Computed values

HSE gives a neutral S vacancy (site 4 of 8) in Cd3Hg4ZnS8 (space group Pm) (32-atom cell) a theoretical maximum bandgap in the neighbourhood of the Fermi energy of 1.857 eV and a theoretical HOMO-LUMO gap of 1.857 eV.
r²SCAN gives the (010) face of Mo₃V₂Ta₃ (space group Immm, No. 71) (4.5 Å film) a γ_surf of 2.8 J/m².
HSE gives the (110) face of SnRuSc₂ (space group P4/mmm, No. 123) (4.5 Å film) an electron work function of 3.7 eV.
HSE predicts that F substituting for Cl (F_Cl) (2-fold site) in RbCl₃ (space group R3̄m, No. 166) (8.33% F) (remark: doubtful) has a theoretical maximum bandgap in the neighbourhood of the Fermi energy of 3.119 eV.
r²SCAN predicts that Zr substituting for Sc (Zr_Sc) in AlScLu₂O₆ (space group C2/m, No. 12) (1 in 4) has a theoretical maximum bandgap in the neighbourhood of the Fermi energy of 3.624 eV and a theoretical HOMO-LUMO gap of 0.441 eV.
MACE-MPA-0 (machine-learned potential) predicts that BiCd₂Ag₃O₆ (space group C2/m, No. 12) has a Hill shear modulus of 22.40 GPa, a Young's modulus E in the Hill approximation of 61.67 GPa, a Poisson's ratio (Voigt–Reuss–Hill average) of 0.377, a longitudinal sound velocity vl (polycrystalline) of 3.995 km s⁻¹, a transverse acoustic velocity vT in polycrystalline form of 1.777 km s⁻¹ and a Debye characteristic temperature from elastic data of 233.8 K.
r²SCAN predicts that SnCuSbSe₃ (space group P2₁/m, No. 11) (remark: doubtful: it includes the strain energy of another functional's geometry) has an E_form of -0.2 eV/atom.
r²SCAN gives the (010) face of Bi₂FeF₈ (space group C2/m, No. 12) (3.7 Å film) a theoretical band gap of 1.1 eV.